Calculated properties

According to r2SCAN, columbite-type magnesium metavanadate has a d_NN(V–O) of 1.66 angstrom and a d_NN(Mg–O) of 2.05 angstrom.
At the r2SCAN+rVV10 level, SbAsS₃ (101) (Pnma, No. 62) (S-terminated, with S beneath, from the bulk band edges) shows a VBM depth below vacuum of 6.0 eV.
According to r2SCAN+rVV10, BaAuSbTe₃ (10-1) (P2₁/m, No. 11) (Ba-terminated, with Te beneath) has an outward shift δz of outer Ba atoms with respect to mid-slab of -0.41 angstrom.
According to r2SCAN with HSE06 band edges, Mg at the Ga position in CuAu-type InGaP₂ (Δμ at the growth limit of lowest defect ΔH_f) has an E_form (E_F at midgap) of 0.20 eV.